DFT (r2SCAN) run on Cu (Fm-3m), cleavage through a sheet of interstitial B in the (100) plane, 3.92 B per nm² or 1 per 4 primitive cells of the plane, neutral cell, cut between atomic planes 1.79 Å apart, with B in the crystal before cleaving (remark: estimated from the stress that remains) finished: elongation along the sheet normal = 0.30 Å